DFT results

Tl₂AgCuBr₅ (Cmc2₁, no. 36) by r2SCAN+U+rVV10 => net magnetization 0.05 μ_B/atom